1. Hf2RuAl3 [P63/mmc]: PBEsol (remark: without LO-TO splitting) highest phonon wavenumber at q = 0 (without LO–TO splitting) 497 cm-1
2. Li2SnO3 [Cmc2_1, no. 36]: PBEsol (remark: without LO-TO splitting) highest phonon wavenumber at q = 0 (without LO–TO splitting) 678 cm-1
3. BaNiIrSi2 [I-4m2, no. 119]: PET-OMat-S (machine-learned potential) (remark: without LO-TO splitting) highest phonon wavenumber at q = 0 (without LO–TO splitting) 377 cm-1
4. Sn4Si3 [R3m, no. 160]: PET-OMat-S (machine-learned potential) (remark: without LO-TO splitting) highest phonon wavenumber at q = 0 (without LO–TO splitting) 434 cm-1
5. NbCrMo6 [P4/mmm, no. 123]: PET-OMat-S (machine-learned potential) (remark: without LO-TO splitting) highest phonon wavenumber at q = 0 (without LO–TO splitting) 266 cm-1
6. Ti7Cr6 [R-3m, no. 166]: SevenNet-l3i5 (machine-learned potential) (remark: without LO-TO splitting) highest phonon wavenumber at q = 0 (without LO–TO splitting) 370 cm-1
7. MnFe2PtCo2 [Cmmm, no. 65]: PET-OMat-S (machine-learned potential) (remark: without LO-TO splitting) highest phonon wavenumber at q = 0 (without LO–TO splitting) 278 cm-1
8. Au3InSnBi [R3, no. 146]: PET-OMAD-S (machine-learned potential) (remark: without LO-TO splitting) highest phonon wavenumber at q = 0 (without LO–TO splitting) 154 cm-1
9. BaCuSi2 [Cmcm, no. 63]: PET-OMat-S (machine-learned potential) (remark: without LO-TO splitting) highest phonon wavenumber at q = 0 (without LO–TO splitting) 330 cm-1
10. CdIn3Ir4Rh4Al4 [P-43m, no. 215]: SevenNet-0 (machine-learned potential) (remark: without LO-TO splitting) highest phonon wavenumber at q = 0 (without LO–TO splitting) 278 cm-1
11. Cd3Pb2Se4Te [R3m, no. 160]: PBEsol (remark: without LO-TO splitting) highest phonon wavenumber at q = 0 (without LO–TO splitting) 184 cm-1
12. Sc2Se2S [R3m, no. 160]: r2SCAN+rVV10 (remark: without LO-TO splitting) highest phonon wavenumber at q = 0 (without LO–TO splitting) 335 cm-1